Calculated properties

Q: What does r2SCAN give for the (001) surface of PdRuSbTe3 (P21) (slab: large)?
A: The energy of adsorption of OH (r²SCAN meta-GGA) is 0.77 eV, the energy of adsorption of OOH (r²SCAN meta-GGA) is 3.90 eV and the ΔE<sub>ad</sub>(OH) − ΔE<sub>ad</sub>(OOH) from DFT with r²SCAN is -3.13 eV.